| compound | symmetry | functional | remark | result |
|---|---|---|---|---|
| Ti<sub>2</sub>TeSe<sub>6</sub> | C2/m, monoclinic | r²SCAN + SOC | The undoped crystal's own electrons and holes change the coefficient by 10 μV/K or more up to 10¹⁹ per cm³ at 300 K, up to 10²⁰ at 600 K and up to 10²⁰ at 900 K, and the second set's often at heavier doping and lower temperature too. Those values hang on the gap, and on giving electrons and holes the same relaxation time. r2SCAN usually makes a gap too narrow. HSE06 gives these bands a gap of 0.38 eV | intrinsic charge-carrier density (n<sub>i</sub>, 300 K) 8e+18 cm^-3; intrinsic charge-carrier density (n<sub>i</sub>, 600 K) 4.3e+19 cm^-3; intrinsic charge-carrier density (n<sub>i</sub>, 900 K) 1.2e+20 cm^-3 |
| SrLiSb | Pnma, orthorhombic | HSE06 + SOC | - | intrinsic charge-carrier density (n<sub>i</sub>, 600 K) 1.4e+15 cm^-3; intrinsic charge-carrier density (n<sub>i</sub>, 900 K) 8.2e+16 cm^-3 |
| DyCuGe | P63mc | hybrid DFT (HSE06) | - | intrinsic charge-carrier density (n<sub>i</sub>, 300 K) 5.2e+20 cm^-3; intrinsic charge-carrier density (n<sub>i</sub>, 600 K) 5.6e+20 cm^-3; intrinsic charge-carrier density (n<sub>i</sub>, 900 K) 6.2e+20 cm^-3 |
| Bi<sub>2</sub>Ba<sub>5</sub>OSe | P4/mmm, tetragonal | r²SCAN + SOC | The undoped crystal's own electrons and holes change the coefficient by 10 μV/K or more up to 10¹⁸ per cm³ at 600 K and up to 10¹⁹ at 900 K, and the second set's often at heavier doping and lower temperature too. Those values hang on the gap, and on giving electrons and holes the same relaxation time. r2SCAN usually makes a gap too narrow. HSE06 gives these bands a gap of 0.44 eV | intrinsic charge-carrier density (n<sub>i</sub>, 300 K) 1.4e+16 cm^-3; intrinsic charge-carrier density (n<sub>i</sub>, 600 K) 7.7e+17 cm^-3; intrinsic charge-carrier density (n<sub>i</sub>, 900 K) 4.3e+18 cm^-3 |
| PrP5 | P21/m | r²SCAN + SOC | The undoped crystal's own electrons and holes change the coefficient by 10 μV/K or more up to 10¹⁸ per cm³ at 300 K, up to 10²⁰ at 600 K and up to 10²⁰ at 900 K, and the second set's often at heavier doping and lower temperature too. Those values, of which some even have their sign reversed, hang on the gap, and on giving electrons and holes the same relaxation time. r2SCAN usually makes a gap too narrow. In the DFT code and without spin-orbit coupling, HSE06 gives these bands a gap of 0.53 eV | intrinsic charge-carrier density (n<sub>i</sub>, 300 K) 8.7e+17 cm^-3; intrinsic charge-carrier density (n<sub>i</sub>, 600 K) 1e+19 cm^-3; intrinsic charge-carrier density (n<sub>i</sub>, 900 K) 3.1e+19 cm^-3 |
| Ir<sub>2</sub>SrGe<sub>2</sub> | I4/mmm, tetragonal | HSE06 + SOC | - | intrinsic charge-carrier density (n<sub>i</sub>, 300 K) 3.8e+21 cm^-3; intrinsic charge-carrier density (n<sub>i</sub>, 600 K) 3.8e+21 cm^-3; intrinsic charge-carrier density (n<sub>i</sub>, 900 K) 3.9e+21 cm^-3 |
| Nb<sub>3</sub>Sb<sub>2</sub>Te<sub>5</sub> | I-43m, cubic | r²SCAN + SOC | The undoped crystal's own electrons and holes change the coefficient by 10 μV/K or more up to 10¹⁹ per cm³ at 900 K, and the second set's often at heavier doping and lower temperature too. Those values hang on the gap, and on giving electrons and holes the same relaxation time. r2SCAN usually makes a gap too narrow. HSE06 gives these bands a gap of 1.17 eV | intrinsic charge-carrier density (n<sub>i</sub>, 600 K) 2.4e+16 cm^-3; intrinsic charge-carrier density (n<sub>i</sub>, 900 K) 1.2e+18 cm^-3 |
| ZrGeSe3S | Cmc21, No. 36 | r²SCAN + SOC | The undoped crystal's own electrons and holes change the coefficient by 10 μV/K or more up to 10¹⁸ per cm³ at 900 K, and the second set's often at heavier doping and lower temperature too. Those values hang on the gap, and on giving electrons and holes the same relaxation time. r2SCAN usually makes a gap too narrow. HSE06 gives these bands a gap of 1.24 eV | intrinsic charge-carrier density (n<sub>i</sub>, 600 K) 1.5e+16 cm^-3; intrinsic charge-carrier density (n<sub>i</sub>, 900 K) 5.3e+17 cm^-3 |
| HgTe | P3<sub>2</sub>21, trigonal | HSE06 + SOC | - | intrinsic charge-carrier density (n<sub>i</sub>, 600 K) 8.7e+15 cm^-3; intrinsic charge-carrier density (n<sub>i</sub>, 900 K) 3.2e+17 cm^-3 |
| MgSr<sub>2</sub>P<sub>2</sub> | Cmc2<sub>1</sub>, orthorhombic | r²SCAN + SOC | - | intrinsic charge-carrier density (n<sub>i</sub>, 900 K) 3.1e+15 cm^-3 |
| Ga<sub>3</sub>CuP<sub>2</sub>Se<sub>2</sub> | P-4m2, tetragonal | HSE06 + SOC | - | intrinsic charge-carrier density (n<sub>i</sub>, 900 K) 3.2e+15 cm^-3 |
| AlTa<sub>3</sub>C<sub>2</sub> MAX phase | - | HSE06 + SOC | - | intrinsic charge-carrier density (n<sub>i</sub>, 300 K) 7.5e+19 cm^-3; intrinsic charge-carrier density (n<sub>i</sub>, 600 K) 1.3e+20 cm^-3; intrinsic charge-carrier density (n<sub>i</sub>, 900 K) 2.3e+20 cm^-3 |
| PdSr<sub>2</sub>O<sub>3</sub> | Immm, orthorhombic | r²SCAN + SOC | The undoped crystal's own electrons and holes change the coefficient by 10 μV/K or more up to 10¹⁹ per cm³ at 600 K and up to 10²⁰ at 900 K, and the second set's often at heavier doping and lower temperature too. Those values, of which some even have their sign reversed, hang on the gap, and on giving electrons and holes the same relaxation time. r2SCAN usually makes a gap too narrow. HSE06 gives these bands a gap of 2.03 eV | intrinsic charge-carrier density (n<sub>i</sub>, 300 K) 3.1e+15 cm^-3; intrinsic charge-carrier density (n<sub>i</sub>, 600 K) 2.1e+18 cm^-3; intrinsic charge-carrier density (n<sub>i</sub>, 900 K) 2.2e+19 cm^-3 |
| SnS | Cmc21 | r²SCAN + SOC | - | intrinsic charge-carrier density (n<sub>i</sub>, 600 K) 6.8e+14 cm^-3; intrinsic charge-carrier density (n<sub>i</sub>, 900 K) 5.5e+16 cm^-3 |
| AuLa<sub>2</sub>P<sub>2</sub>O | C2/m, monoclinic | HSE06 + SOC | - | intrinsic charge-carrier density (n<sub>i</sub>, 300 K) 4.7e+17 cm^-3; intrinsic charge-carrier density (n<sub>i</sub>, 600 K) 8.2e+18 cm^-3; intrinsic charge-carrier density (n<sub>i</sub>, 900 K) 2.9e+19 cm^-3 |
| Cu<sub>3</sub>RbS<sub>2</sub> | C2/m, monoclinic | r²SCAN + SOC | The undoped crystal's own electrons and holes change the coefficient by 10 μV/K or more up to 10¹⁹ per cm³ at 900 K, and the second set's often at heavier doping and lower temperature too. Those values hang on the gap, and on giving electrons and holes the same relaxation time. r2SCAN usually makes a gap too narrow. HSE06 gives these bands a gap of 1.54 eV | intrinsic charge-carrier density (n<sub>i</sub>, 600 K) 3.2e+16 cm^-3; intrinsic charge-carrier density (n<sub>i</sub>, 900 K) 7.7e+17 cm^-3 |